First-principles data

amorphous SiO2 with 4.1 OH groups/nm², surface O atom (bonded to Si, and to Si of the adsorbate; accepting an H bond from O; 1.2 Å below the adsorbate-free surface's top heavy atom) beside reacted SiH2 (inserted into a surface Si-O bond), surface concentration Γ = 0.69 nm⁻²; HSE06 ΔSCF on r2SCAN+rVV10 geometries (remark: its lab check passed, but had no case like this; one small patch, and a learned potential made the glass; the surface is metastable, as it has a lower form; other products may be lower); core-level O 1s binding energy (from the vacuum level of the adsorbate-free surface, calibrated to one measured line) 538.31 eV; core-level O 1s binding-energy shift (relative to the substrate's own line) 0.14 eV
hydroxyl-covered (0001) face of alpha-Al2O3 bearing 15.3 bridged OH groups per square nanometre, surface O atom (bonded to H and 2 Al, and to In of the adsorbate; donating 2 H bonds to O; 0.1 Å above the adsorbate-free surface's top heavy atom) beside intact adsorbed InEt3, surface concentration Γ = 0.73 nm⁻²; PBEsol ΔSCF on r2SCAN+rVV10 geometries (remark: its lab check passed, but had no case like this); core-level O 1s binding energy (from the vacuum level of the adsorbate-free surface, calibrated to one measured line) 535.78 eV; core-level O 1s binding-energy shift (relative to the substrate's own line) 1.44 eV
hydroxylated monoclinic HfO2(-111), with 2.3 terminal OH and 2.3 bridging OH per nm², surface O atom (bonded to H and Hf, and to Sn of the adsorbate; 0.1 Å above the adsorbate-free surface's top heavy atom) beside reacted Sn(NMe2)4 (turned into C8H25N4Sn (with H from the slab, on Hf and O)), coverage 0.76 per nm²; HSE06 ΔSCF on r2SCAN+rVV10 geometries (remark: its lab check passed, but had no case like this; other products may be lower); core-level O 1s binding energy (from the vacuum level of the adsorbate-free surface, calibrated to one measured line) 537.36 eV; core-level O 1s binding-energy shift (relative to the substrate's own line) 2.17 eV
bare monoclinic ZrO2(-111), O atom (in ClMoO2; bonded to Mo, and to Zr of the surface; one of 2 alike) of the adsorbed product of the step MoO2Cl2 → MoO2Cl* + Cl*, coverage 0.75 per nm²; r2SCAN ΔSCF on r2SCAN+rVV10 geometries (remark: its lab check passed, but had no case like this; the product may have lower forms); core-level O 1s binding energy (from the vacuum level of the adsorbate-free surface, calibrated to one measured line) 536.27 eV; core-level O 1s binding-energy shift (relative to the substrate's own line) 1.12 eV; initial-state part of the O 1s shift (relative to the substrate's own line) 1.28 eV; final-state (screening) part of the O 1s shift (relative to the substrate's own line) -0.16 eV
fully oxygen-covered TiN(111), with the O adatoms extending the N sublattice and a third of them carrying H, surface O atom (bonded to 3 Ti; 0.1 Å below the adsorbate-free surface's top heavy atom) beside reacted 1,3-dimethylimidazol-2-ylidene (turned into C5H9N2 (with H from the slab, with no bond to the surface)), surface concentration Γ = 1.08 nm⁻²; RPBE ΔSCF on r2SCAN+rVV10 geometries (remark: its lab check passed, but had no case like this; an idealized termination; other products may be lower; the hole is probably overscreened in this small cell); core-level O 1s binding energy (from the Fermi level, calibrated to one measured line) 529.99 eV